Computed values

Within HSE, Ti4Ta4CrMo (P-1) (-3.6% isotropic strain within the (001) plane) is found to have a DOS within ~0.2 eV of EF of 0.854 states/eV per atom, a strain-induced change in total energy of 40.34 meV per atom and an average of the two in-plane principal stresses (tension taken as positive) of -10.96 GPa. Within MACE-MPA-0 (machine-learned potential), Ca2Bi3 (C2/m) is found to have a volume of 33.8 Å³ per atom. Within MACE-MPA-0 (machine-learned potential), AlB3N3P (R3m) is found to have a minimum optical phonon frequency ω_min at the Γ point (imaginary modes negative) of 145.2 cm⁻¹. Ag2Tl (Cm) (with the lattice vectors of Ag2Al) was studied in PET-OMat-S (machine-learned potential), where its minimum optical phonon frequency ω_min at the Γ point (imaginary modes negative) equals 58.36 cm⁻¹.